First-principles data

r²SCANh predicts that NaCuU₂V₂O₁₂ (space group P2₁, no. 4) has a calculated Eg^dir of 2.28 eV and a mass per unit volume of 4.69 g/cc.
HSE06 predicts that ZnBeSnSiN4 (space group Pc) has a calculated Eg^dir of 3.68 eV and a calculated Eg^SOC of 3.61 eV.
HSE06 predicts that Ir₃Si₅ (space group P2₁/c, no. 14) has a calculated Eg^dir of 1.52 eV.
HSE06 predicts that PbNiO₃ (lead nickelate) (space group Pnma, no. 62) has a calculated Eg^dir of 0.56 eV, a mass per unit volume of 9.28 g/cc and a ΔE vs. competing phases of 34 meV/atom.